Calculations on BiAlS₂ (space group #156) with r²SCAN+rVV10 yield a density of states at the Fermi level of 0.12 per eV per atom.
Calculations on Y₃Se₄ (space group #12) with r²SCAN+rVV10 yield a density of states at the Fermi level of 0.27 per eV per atom.
Calculations on CoNiP₆ (space group #12) with DFT (r2SCAN) yield a density of states at the Fermi level of 0.46 per eV per atom.
With DFT (r2SCAN), we obtain for TiNbGe (space group #139) a density of states at the Fermi level of 0.53 per eV per atom.
With DFT (r2SCAN), we obtain for LaCu2In (space group Fm-3m) a density of states at the Fermi level of 0.35 per eV per atom.
Calculations on RhCu₃Al₆ (space group #156) with DFT (r2SCAN) yield a density of states at the Fermi level of 0.16 per eV per atom.
Calculations on PbIrBr₆ (space group #12) with r²SCAN+rVV10 yield a density of states at the Fermi level of 0.51 per eV per atom.
Calculations on Bi3Se4 (space group Cmmm) with r²SCAN+rVV10 yield a density of states at the Fermi level of 0.39 per eV per atom.